First-principles data

formula	space group	measured	theory	remark	formation energy per atom [eV per atom]
Sr2HfZrO6	Pm	-	HSE06	-	-3.3
InAl4P5	Imm2	-	HSE06	doubtful: it includes the strain energy of another functional's geometry	-0.6
CsRb2Na3Bi2	R-3m	-	HSE06	-	-0.4
CrPb2	P6222	-	SevenNet-l3i5 (machine-learned potential)	not the ground state	0.5
Ca2NiPd	Fm-3m	-	PET-OMat-S (machine-learned potential)	-	-0.3
HgSnSeTe	P3m1	-	PET-OMat-S (machine-learned potential)	-	-0.2
Mg2GaSi	Amm2	-	HSE06	doubtful: it includes the strain energy of another functional's geometry	-0.1
zircon-type gadolinium arsenate	-	-	PBEsol	-	-2.4
Zn2Cd3SeS4	Cm	-	optPBE-vdW	-	-0.8
TiHf3	P4/mmm	-	vdW-DF3-opt1	-	0.1
Al4BNSb4	R3m	-	LDA	-	0.0
Rb2TeCl6 (rubidium hexachlorotellurate)	I4/m	Rb2TeCl6 (Fm-3m): formation enthalpy -1237 kJ/mol (single crystal, 298 K)	vdW-DF3-opt1	-	-1.5
C3H12GaN	R3m	-	PBEsol+D3(BJ)	doubtful: it includes the strain energy of another functional's geometry	-0.2
KInO2	P63/mmc	-	SevenNet-l3i5 (machine-learned potential)	-	-1.6
TaPd2	I4/mmm	-	LDA	-	-0.5
Zn3STeSe	Cc	-	PBEsol	-	-0.6